First-principles data

YGa$_{2}$ in P6/mmm, #191 was studied in PET-OMAD-S (machine-learned potential), where its bulk modulus equals 73 GPa.

Within MACE-MPA-0 (machine-learned potential), AlB2-type NbB2 in P6/mmm (-0.5% uniaxial strain along [0001]) is found to have a lowest optical phonon at the zone centre (negative if imaginary) of 357.2 cm⁻¹.

Within GW (G0W0 from PBE), antifluorite sodium selenide in Fm$\bar{3}$m, #225 is found to have a computed smallest direct gap of 3.629 eV.

Within LDA, SrMg$_{2}$N$_{2}$ in P$\bar{3}$m1, #164 is found to have a computed smallest direct gap of 1.866 eV.